With r2SCAN+rVV10, we obtain for Y-substituted Ga0.75Sc0.25N in the zinc blende structure, with an Y cation site fraction of 2.08% (unstressed, disorder represented by a single Ga35Sc12YN48 quasirandom cell) an effective coordination number of N of 3.9 and a mean bond length of N of 1.985 Å.